Calculated properties

With r2SCAN+rVV10 with HSE06 band edges, we obtain for a Ca substitutional on As in monoclinic arsenic(III) selenide (4e position, CN = 3 (Se), average neighbour distance 2.42 Å) (remark: a charge may not be stable; a further charge may be stable; this method missed its lab check) a most positive stable charge of 3 e. Calculations on a Br atom (bonded to Br; accepting an H bond from O) of intact adsorbed Br2 on hydroxylated monoclinic HfO2(-111) surface (2.3 terminal OH/nm², 2.3 bridging OH/nm²) (adsorbed at an areal density of 0.76/nm²) with PBEsol ΔSCF on r2SCAN+rVV10 geometries (remark: its lab check passed, but had no case like this) yield a Br 3d5/2 core ionization energy (relative to the vacuum level of the surface with no adsorbate, calibrated using one experimental peak) of 74.48 eV. With r2SCAN+rVV10, we obtain for the band of the C-C stretch of CH3 bonded to C (mixed with the C-C stretch of C bonded to three C and Ru; the lower in wavenumber of 2 such; one mode per cell) at the reacting site after the step Ru(dmbd)(CO)3 → Ru(dmbd)(CO)2* + CO* (dmbd = 2,3-dimethylbutadiene) on pristine W(110) slab (slab model with a cell area of 1.1 nm²) (remark: such values missed their lab check in r2SCAN+rVV10; the product may have lower forms) a wave number (harmonic) of 733 cm-1 and a harmonic wavenumber after deuteration (H → D) of 649 cm-1. With rev-vdW-DF2, we obtain for Rh-doped stepped Ir(211) (one dopant atom on the Ir site 0.7 Å below the surface) (remark: this method missed its lab check on pure metals) an E_f(Rh_Ir) with respect to solid Rh and Ir of -0.10 eV and a ΔE_seg (this site minus the equivalent site at 4.6 Å depth) of -0.03 eV. With rev-vdW-DF2, we obtain for SiHI2 adsorbed on Si-terminated MnP-structured RhSi(011) (b < a < c) precovered with 12.6 Si nm⁻² (periodic surface cell of 1.58 square nanometres) (remark: this method missed its lab check on clean surfaces; an adsorbed state may be short-lived; the search may have missed a lower arrangement of the layer) a change in adsorption energy relative to the clean surface (positive = weaker binding) of 0.80 eV. With HSE06 on r2SCAN geometries, we obtain for Mo_i at the core of the undissociated screw dislocation in elemental silicon (Fd-3m, No. 227) (Burgers vector 1/2⟨110⟩, line along ⟨110⟩, core structure: glide set, reconstructed with a double period, one defect per 15.4 Å of line) (remark: the same calculation in r2SCAN missed its lab check) a binding energy to the dislocation (positive = attractive) at a Fermi level 0.22 eV above the VBM of 0.64 eV and a binding energy to the dislocation (positive = attractive) at a Fermi level 0.95 eV above the VBM of 0.73 eV. Calculations on a surface Ga atom (bonded to 3 As, and to O of the adsorbate; 0.6 Å below the adsorbate-free surface's top heavy atom) beside intact adsorbed HCOOH on bare In0.5Ga0.5As(110) (coverage 0.69 per nm²) with PBEsol ΔSCF on r2SCAN+rVV10 geometries (remark: its lab check passed, but had no case like this; the alloy is an ordered stand-in) yield a ΔEB(Ga 2p3/2) relative to the substrate line of 0.14 eV. With rev-vdW-DF2, we obtain for the reaction Rh(CH2CHCHCH)(Cp)* → Rh(Cp)* + CH2CHCHCH* on Rh(100) (remark: this method puts whole depositions too far uphill; an adsorbate's ring lies on the surface, and has nearly left its metal) a reaction energy with each species adsorbed separately of -0.08 eV. Calculations on a surface F atom (bonded to Al; 0.1 Å below the adsorbate-free surface's top heavy atom; F-Al 1.66 Å; one of 3 alike) beside intact adsorbed SiH4 on F-covered AlN(0001) (3 F per 4 topmost Al) (adsorbed at an areal density of 1.00/nm²) with r2SCAN ΔSCF on r2SCAN+rVV10 geometries (remark: its lab check passed, but had no case like this; the slab has an unscreened polarization field; the slab's own field lowers the top's lines by roughly 0.55 eV against the substrate's; a bond of the surface opens) yield a F 1s core ionization energy (relative to the vacuum level of the surface with no adsorbate, calibrated using one experimental peak) of 690.31 eV. With HSE06, we obtain for interstitial H in ZrSiO4 (I41/amd) (net spin 1 μB at charge 0 and 0 μB at charge -1, in a metastable form at charge 0) (remark: one charge is never the lowest (negative U); such values missed their lab check) a Franck–Condon energy EFC in final charge state 0, from the ground-state geometry of initial charge state -1 of 1.94 eV and a Franck–Condon energy EFC in final charge state -1, from the ground-state geometry of initial charge state 0 of 2.38 eV. Calculations on an O vacancy holding one H (charge 0; as H on metal; the missing O was bonded to 2 In and 1 Zn; nearest metals In at 1.9 Å, Zn at 2.0 Å, In at 2.5 Å, Ga at 3.3 Å and In at 3.5 Å) in amorphous In-Ga-Zn oxide (In:Ga:Zn = 3:1:1) with HSE06 (remark: not checked against measurements; a learned potential made the glass; it may ionize in a larger cell) yield a ΔE vs. the mean of the q+1 and q−1 charge states (state q never stable if ΔE > 0) of 1.17 eV. With r2SCAN+rVV10, we obtain for the etch step (*O)2Si(OH)2 + HF(g) → (*O)2SiF(OH) + H2O(g) (HF replacing OH) on a-SiO2 surface, OH coverage 4.1 nm⁻² (initial Si site coordination: 4 O at 1.60/1.63/1.64/1.64 Å, A_cell = 1.45 nm²) (remark: one patch of a glass that a learned potential made; one site of one small amorphous model; the surface is metastable, as it has a lower form) a ZPVE correction to the activation barrier from the adsorbed state of -0.05 eV and a ZPE correction to E_ads before reaction of 0.08 eV. Calculations on a Ga atom (bonded to 4 O; to 5 O without the defect; 3.99 Å from the defect) at an O vacancy (charge +2; the missing O was bonded to 1 In and 2 Ga; nearest metals Ga at 1.9 Å, Ga at 2.3 Å, In at 2.5 Å, In at 3.0 Å and Ga at 3.2 Å) in amorphous oxide with a metal composition of In:Ga:Zn = 2:3:1 with r2SCAN (remark: not checked against measurements; a learned potential made the glass; without the cell's charged background, about 0.2 eV higher per unit of positive charge; with the core hole its sign may differ) yield an initial-state Ga 1s binding energy relative to the average for gallium in the defect-free film of 0.40 eV and a change in the atom's initial-state Ga 1s binding energy on introducing the defect of 0.27 eV. With ωB97M-V/SMD//B3LYP-D4, we obtain for Si–F bond cleavage in Si(OH)3-F by OH⁻ in aqueous solution (2 extra explicit H2O, [etchant] = 1 M, associative pathway) (remark: this method missed its lab check) a Gibbs free energy barrier at 25 °C (largest rise from the reactants or any preceding minimum) of 50.0 kJ/mol, a log10 of the Eyring rate constant per bond (s⁻¹) at 25 °C and 1 M etchant of 4.0 and a common logarithm of the per-bond second-order rate constant k2 in L mol⁻¹ s⁻¹ (Eyring theory, 25 °C, infinite dilution) of 10.0. With ωB97X-D3(BJ), we obtain for gaseous Pt(CO)3(NMe3)⁻ (doublet, in loosely held pieces, anion of: tricarbonyl(trimethylamine)platinum) a zero point energy (ZPE) of 3.923 eV. Calculations on an O atom (bonded to 2 In and 2 Zn at 1.95 to 2.28 Å) in amorphous indium zinc oxide with an atomic In:Zn ratio of 1:2 (quenched sample no. 7, free of defects) with r2SCAN with semicore states (remark: such values missed their lab check; a learned potential made the glass; the sign means little, as η is near 1) yield a NQCC C_Q for ¹⁷O of -2.98 MHz. With transition-state theory on rev-vdW-DF2//r2SCAN+rVV10, we obtain for the etch step *NbF4 + *F → NbF5(g) (the Nb is an adatom, and takes F from the terrace) on Nb(110) with a terrace F coverage of 0.8 nm⁻² (in-plane supercell area: 1.23 nm2) (remark: not checked against measurements; a higher saddle may lie on the way; the products lie above the transition state) a log10 of the rate constant for crossing the barrier (in s⁻¹) at 25 °C of 0.3, a log10 of the rate constant for crossing the barrier (in s⁻¹) at 250 °C of 5.6 and a log10 of the rate constant for crossing the barrier (in s⁻¹) at 600 °C of 8.4. Calculations on a free-standing (101) film of 5 cation layers cut from tetragonal (P42/nmc) Hf0.5Zr0.5O2 (indexed on a 3.6 × 3.6 × 5.2 Å cell, Hf and Zr in alternate planes, with 3 NH3 taken up on each face per 45 Å² cell) with one-shot HSE06 on r2SCAN+rVV10 orbitals and geometries (remark: not checked against measurements; it may have no barrier to the lower form; sensitive to the arrangement of H; only metastable; the k-mesh can miss a band edge) yield an electron affinity from the bulk band edge for the surface with the higher vacuum level of -0.11 eV and an electron affinity measured from the bulk EC to the lower of the two surface vacuum levels of -0.19 eV. Calculations on the complex formed by a H interstitial and a Si antisite on the C site in 4H-carborundum (h configuration on the C sublattice, M(q = +1) = 0 μ_B, M(q = 0) = 1 μ_B, with the q = +1 state metastable) with DD-r2SCAN (remark: one charge is never the lowest (negative U); from an extrapolated curve; such values missed their lab check) yield a Franck–Condon energy EFC in final charge state 0, from the ground-state geometry of initial charge state +1 of 1.55 eV. With transition-state theory on ωB97M-V//r2SCAN+rVV10, we obtain for the etch step (*C)2(*CH)CH + H(g) → (*C)(*CH)CH2 + *C• (H• breaking the C-C back bond) on diamond(100)(2×1) with each dimer atom capped by one H (in-plane supercell area: 1.01 nm2) (remark: r2SCAN+rVV10 missed its lab check on barriers; semilocal DFT tends to lower or remove radicals' barriers) a log10 of the rate per empty site in s⁻¹ for gas-phase reactant at 1 Torr crossing the barrier at 25 °C of -27.5, a log10 of the rate per empty site in s⁻¹ for gas-phase reactant at 1 Torr crossing the barrier at 250 °C of -13.6 and a log10 of the rate per empty site in s⁻¹ for gas-phase reactant at 1 Torr crossing the barrier at 600 °C of -6.2. Calculations on a Ga atom (bonded to 5 O; 2.99 Å from the defect) at an O vacancy holding one H (charge -1; as H on metal; the missing O was bonded to 3 Ga and 1 Zn; nearest metals Ga at 1.5 Å, Ga at 1.8 Å, Zn at 2.2 Å, Ga at 2.4 Å and Zn at 3.4 Å) in amorphous oxide with a metal composition of In:Ga:Zn = 1:4:1 with HSE06 on r2SCAN geometries (remark: such values missed their lab check; a learned potential made the glass; it may ionize in a larger cell; metals trap two of the electrons, and in HSE06 such forms are almost never as stable as charge +1) yield a ⁷¹Ga C_Q of 14.3 MHz. Calculations on the in-layer Mn interstitial defect in free-standing ML 2H-MoTe2 with HSE06 (remark: the defect holds the carrier little better than the perfect sheet does; such values missed their lab check) yield a charge-state transition level (−/2−) referenced to the VBM of 1.73 eV, a charge-state transition level (−/2−) under the CBM of -0.16 eV and a defect level ε(-1/-2) with respect to the vacuum level of -3.49 eV. With rev-vdW-DF2, we obtain for CH3O adsorbed on Ru(10-15) precovered with 1.2 chd per nm² (1.69 nm² cell, chd: 1,3-cyclohexadiene) (remark: this method missed its lab check on clean surfaces; the clean surface's cell may differ in width) a change in adsorption energy relative to the clean surface (positive = weaker binding) of 0.13 eV. With transition-state theory on RPBE, we obtain for a single Ti adatom at an A step (with a square microfacet) of Co(0001) (remark: the same calculation in r2SCAN+rVV10 missed its lab check on barriers) a Γ_edge per path for hops along the step foot at 25 °C of 4.6e+08 s⁻¹, a Γ_edge per path for hops along the step foot at 100 °C of 2.6e+09 s⁻¹, a Γ_edge per path for hops along the step foot at 250 °C of 1.8e+10 s⁻¹ and a Γ_edge per path for hops along the step foot at 400 °C of 5.4e+10 s⁻¹.